Crystal  Symmetry  System  Method  Result
MgSrO2  Pnma, No. 62  temp. 600 K  r2SCAN meta-GGA  κ_lat (a axis) 3.5 W m-1 K-1; lattice thermal conductivity along the b axis 4.8 W m-1 K-1; κ_lat (c axis) 2.6 W m-1 K-1
Li2PtO6H6  P-3, No. 147  electron carriers  HSE06 + SOC  thermoelectric power (TEP) at 600 K with doping of 1e+18 per cubic centimetre -739 uV/K; thermoelectric power (TEP) at 600 K with doping of 1e+19 per cubic centimetre -541 uV/K; thermoelectric power (TEP) at 600 K with doping of 1e+20 per cubic centimetre -344 uV/K; thermoelectric power (TEP) at 600 K with doping of 1e+21 per cubic centimetre -160 uV/K